First-principles data

## P63/mmc LiO(10-10) on Pmn21 Cu3AsS4(010)
r2SCAN+rVV10 with HSE06 band edges results
valence band offset ΔEv (positive if lower in Cu3AsS4): -0.21 eV
conduction band offset ΔEc (positive if lower in Cu3AsS4): 3.18 eV